Simulation summary

According to BEEF-vdW on rescaled rev-vdW-DF2 geometries, outward hopping of atomic N at the Ta(110) facet (1.6 N atoms/nm², from its most stable site up to 2.15 Å deep to that on the surface) has an overall barrier (without zero-point energy) of 0.72 eV. According to r²SCAN-D4//ωB97X-D3(BJ), the gas-phase dissociative electron attachment e⁻ + SiCl2(NEt2) → SiCl2 + NEt2⁻ (remark: not checked against measurements) has a thermochemical threshold energy at 0 K of 1.70 eV. According to r²SCAN + transition-state theory with r²SCAN vibrations, the Si adatom on Si/Ti-terminated C54 TiSi2(100) (ideal cut, with a the shortest axis and c the longest) (remark: this method missed its lab check on pure metals' adatoms; a lower path may exist; this ideal face wouldn't be stable in equilibrium; the path runs obliquely to this direction) has a log10 of the defect's own diffusion coefficient in cm²/s at 300 °C (across [0-11]) of -12.9. According to optB88-vdW//rev-vdW-DF2, the conversion of adsorbed CHCHCHCHCC and adsorbed oxygen into adsorbed CCHCHCHCC and adsorbed OH on Mo(111) (remark: not checked against measurements) has a reaction energy (each species adsorbed separately) of 0.04 eV. At the harmonic transition-state theory on RPBE//rev-vdW-DF2 level, the step with initial state cyclo[C(C(CH₂)(CH₃))CHCHC(CH₂)CHCH]* and final state cyclo[C(C(CH)(CH₃))CHCHC(CH₂)CHCH]* + H* on Ru (0001) shows a log10 of the forward rate constant in s⁻¹ (200 °C) of 8.9, a log10 of the forward rate constant in s⁻¹ (300 °C) of 9.6, a log10 of the forward rate constant in s⁻¹ (400 °C) of 10.2 and a log10 of the backward rate constant in s⁻¹ (300 °C, per site at unit coverages) of 6.7. At the r²SCAN+rVV10 level, the reaction O-H* + Mo(MeCp)(CO)2(NO) → O-Mo(CO)2(NO)* + MeCpH (Mo(MeCp)(CO)2(NO) = dicarbonyl(methylcyclopentadienyl)(nitrosyl)molybdenum) on a-Al₂O₃ with an OH site density of 7.2 sites/nm² (1.11 nm² cell) (remark: this method missed its lab check on barriers; a higher saddle may lie on the way; crowded by its periodic images; one patch of a glass that a learned potential made; the slab has a lower form) shows an activation barrier (from the adsorbed state) of 1.28 eV and a transition-state energy (relative to the separated reactants) of 0.18 eV. At the r²SCAN ΔSCF on r²SCAN+rVV10 geometries level, a surface O atom (bonded to Si, and to Sn of the adsorbate; 0.4 Å below the adsorbate-free surface's top heavy atom) beside reacted Sn(NMe2)4 (turned into C8H25N4Sn (with H from the slab, on O)) on SiO₂ (amorphous, 4.1 surface OH per nm²) (coverage 0.69 per nm²) (remark: its lab check passed, but had no case like this; one small patch, and a learned potential made the glass; the surface is metastable, as it has a lower form; other products may be lower) shows a core-level O 1s binding energy (from the vacuum level of the adsorbate-free surface, calibrated to one measured line) of 536.38 eV, a core-level O 1s binding-energy shift (relative to the substrate's own line) of -1.83 eV, an initial-state part of the O 1s shift (relative to the substrate's own line) of -1.10 eV and a final-state (screening) part of the O 1s shift (relative to the substrate's own line) of -0.73 eV. According to transition-state theory on HSE06-D3(BJ)//r²SCAN+rVV10, the reaction GeH4(g) → GeH3* + H* (dissociative adsorption; GeH3 goes to the C atom and H to the Si atom) at an atom of a step's edge and a top atom bonded to it (bare Si and bare C) on 4H-SiC(000-1) with single-bilayer steps and hydrogen passivation everywhere but the reaction site (2.62 nm² cell) (remark: r2SCAN+rVV10 missed its lab check on barriers) has a log10 of the rate of crossing the barrier in s⁻¹ (from the gas at 1 Torr, per free site, 1100 °C) of 3.1, a log10 of the rate of crossing the barrier in s⁻¹ (from the gas at 1 Torr, per free site, 1350 °C) of 3.2, a log10 of the rate of crossing the barrier in s⁻¹ (from the gas at 1 Torr, per free site, 1600 °C) of 3.2, a log10 of the rate constant of crossing the barrier in s⁻¹ (from the adsorbed state, 1100 °C) of 10.5 and a log10 of the rate constant of crossing the barrier in s⁻¹ (from the adsorbed state, 1350 °C) of 10.7.